Simulation summary

At the DFT (PBEsol) level, Ba2IrNiZn6 (R-3m) shows a calculated band gap of 0.00 eV.